First-principles data

crystal & space group & method & heat of formation [eV atom⁻¹] \\
\hline
RbHg4In2Ga3Se6S6 & P1, No. 1 & r2SCAN meta-GGA & -0.7 \\
ScRe3Al6B2 & P6/mmm, No. 191 & r2SCAN meta-GGA & -0.2 \\
Cd5I8 & P2/m, No. 10 & r2SCAN+rVV10 & -0.6 \\
La7Ni17 & I-42m, No. 121 & r2SCAN meta-GGA & -0.2 \\
Al2Ti3O2N4 & R-3m, No. 166 & r2SCAN meta-GGA & -2.2 \\
Ba2(O2)(OH)2 & C2/m & r2SCAN meta-GGA & -1.9 \\
SrFe7Sc15InS32 & R3m & r2SCAN meta-GGA & -1.7 \\
RbAl6O2N5 & P-4m2, No. 115 & r2SCAN+rVV10 & -1.9 \\
NaGaSi2O6 & Pbcn, No. 60 & r2SCAN meta-GGA & -2.7 \\
LiP3H2 & P6_122, No. 178 & HSEsol & -0.2 \\
Be4HgPo4Te & I-4, No. 82 & r2SCAN meta-GGA & -0.2 \\
Ca2Lu6Hf2Te15 & P-1, No. 2 & r2SCAN meta-GGA & -1.4 \\
Zr26Pd21Cu5Sn26 & R3 & r2SCAN meta-GGA & -0.8 \\
KNaBa2B12Se2 & C2221 & r2SCAN meta-GGA & -0.7 \\
Li2B3C3 & P63/mcm & r2SCAN meta-GGA & -0.2 \\
W8ReAl2Si6 & I4mm, No. 107 & r2SCAN meta-GGA & -0.2 \\